First-principles data

r2SCAN+rVV10 run on AuSbTe2 (Amm2, #38) finished: density of states N(E) averaged over approximately EF ± 0.2 eV = 0.383 states/eV per atom, average electron speed at the Fermi level = 8.863 10⁵ m/s